Calculated properties

According to RPBE, luzonite Al0.25Ga0.75As has an incompressibility of 58 GPa.
According to optB88-vdW, Bi-2212 (Bi2Sr2CaCu2O8) in No. 139 (at 1.5 GPa) has a calculated VBM–CBM gap of 0.00 eV.
According to TPSS, Ta3VO10 in Pm has a calculated lowest direct bandgap of 1.577 eV.
According to GGA-PBE, lithium aluminium oxide in No. 194 (remark: without LO-TO splitting) has a maximum zone-center phonon frequency (no LO-TO splitting) of 956 cm⁻¹.
According to vdW-DF, Fe6CoNi in Amm2 (+1% biaxial strain in the (001) plane, other dimensions held) has a net spin moment of 2.19 Bohr magnetons per atom.
According to PET-MAD-S 1.6 (machine-learned potential), Y2PCl3 in P4/mmm has a C44 of 13.20 GPa.
At the PBE+U level, LiMn2O2F3 in No. 63 shows a net spin moment of 0.00 Bohr magnetons per atom.
According to GGA-PBE, ZrWN2 in No. 164 has a lowest q = 0 optical phonon frequency ν_opt (minus sign if imaginary) of 153.3 cm⁻¹.
According to r²SCAN, ordered Hg0.5Cd0.5Te in No. 160 has a C33 of 66.26 GPa, a C44 of 11.93 GPa, a ν_VRH of 0.345, a longitudinal wave velocity of the polycrystalline aggregate of 2.966 km/s, a polycrystalline shear wave velocity of 1.442 km/s and a Debye temperature from elastic wave velocities of 147.0 K.
According to rev-vdW-DF2, ZnSnCu2O4 in No. 107 has a heat of formation of -0.91 eV atom⁻¹.
According to GGA-PBE, cinnabar-type cadmium(II) telluride (cell parameters taken from HgTe) has an isotropic shear modulus μ (Hill approximation) of 14.86 GPa, a Young's modulus E in the Hill approximation of 38.61 GPa, a C11 of 49.32 GPa, a C12 of 18.80 GPa, a C13 of 24.77 GPa and a C33 of 53.76 GPa. In experiments on unstrained CdTe (F-43m), the shear modulus is 14 GPa (polycrystal, 298 K). In experiments on unstrained CdTe (zincblende, F-43m), the Young's modulus is 37 GPa.
At the r²SCAN level, NiAl2 in No. 139 shows a density of electronic states g(E) within roughly 0.2 eV on either side of the Fermi level of 0.260 states/eV per atom and an average Fermi velocity of 7.921 10⁵ m/s.